Computed values

According to HSE06 ΔSCF on r2SCAN geometries, a Zn atom (with a share of the trapped electrons; neighbours O at 1.99, 2.04 and 2.05 Å; nearest metal Zn at 2.37 Å; 2.03 Å from the defect) at interstitial H (charge -1; as a hydroxyl; nearest metals Zn at 2.0 Å, Zn at 2.2 Å, Zn at 2.6 Å, In at 2.6 Å and Zn at 2.7 Å) in a-In-Zn-O (cation ratio In:Zn = 1:3) (remark: not checked against measurements; a learned potential made the glass; it may ionize in a larger cell; metals trap two of the electrons, and in HSE06 such forms are almost never as stable as charge +1; without the cell's charged background, about 0.2 eV higher per unit of positive charge) has a Zn 2p chemical shift in binding energy, referenced to the average of all Zn sites in the defect-free film of -0.55 eV. At the scalar-relativistic LDA level, a two-atom system of uncharged V and Re in free space (lowest electronic state found, head-on collision, vs. center-of-mass energy) (remark: not checked against measurements; lacks spin-orbit coupling, which matters here) shows a classical turning point at 1 eV of 1.457 Å, a classical turning point at 3 eV of 1.426 Å, a classical turning point at 10 eV of 1.348 Å, a classical turning point at 30 eV of 1.222 Å and a classical turning point at 100 eV of 1.030 Å. At the DFT-r2SCAN level, an O atom (bonded to 1 In and 3 Zn; 3.56 Å from the defect) at an O vacancy (charge +2; the missing O was bonded to 1 In, 1 Ga and 1 Zn; nearest metals In at 2.3 Å, Zn at 2.4 Å, Ga at 2.8 Å, In at 3.1 Å and Ga at 3.4 Å) in reduced-density amorphous InGaZnO4 (ρ = 5.24 g cm⁻³) (remark: not checked against measurements; a learned potential made the glass; without the cell's charged background, about 0.2 eV higher per unit of positive charge; with the core hole its sign may differ) shows an initial-state contribution to the O 1s binding energy shift from the average over O atoms in the defect-free film of 0.52 eV and an O 1s binding energy shift without final-state effects, relative to the same atom in the absence of the defect of 0.29 eV. According to ωB97M-V//r2SCAN+rVV10, SF6 adsorbed on fluorinated α-Al2O3(0001), with 15.3 bridging F per nm² (coverage 0.73 per nm², intact) (remark: not checked against measurements) has an adsorption energy (negative if bound) of -0.23 eV.